DFT results

We ran r²SCAN on strontium ruthenium oxide (SrRuO3) (Cmmm, orthorhombic) and found that its average Bader volume of Sr is 15.6 Å^3, its average Bader volume of Ru is 10.2 Å^3 and its average Bader volume of O is 11.5 Å^3.